Computed values

the Hg7SnAs4I6 (111) surface (P213) was studied in r²SCAN+rVV10 (remark: may be polar), where its surface formation energy equals 0.54 J/m^2.
the Fe2Cr3O12 (11-1) surface (P21/c) was studied in r²SCAN+U+rVV10, where its surface formation energy equals 0.58 J/m^2.
the Si2AsH4 (11-20) surface (R-3) was studied in r2SCAN meta-GGA (remark: may be polar), where its surface formation energy equals 0.18 J/m^2.
A (100)-oriented surface of jeppeite (potassium hexatitanate) was studied in r2SCAN meta-GGA, where its surface formation energy equals 0.71 J/m^2.